Calculated properties

crystal & space group & case & method & remark & M$_{tot}$ per cell [μB] & largest atomic spin magnetic moment [μB] \\
\hline
graphite (carbon) & P6$_3$/mmc & Li$_\text{C}$ (site 1 of 2), 1 in 48 & DFT (r2SCAN) & doubtful: the moment doesn't fit the electron count, so bands are partly filled on this k-mesh & 1.249 & 0.194 \\
tetragonal KNaLi$_2$Se$_2$ & P4mm & P$_\text{Se}$ (site 1 of 2), under +1% of biaxial strain in the (001) plane, 12.5% P & DFT (PBEsol) & - & 1 & 0.702 \\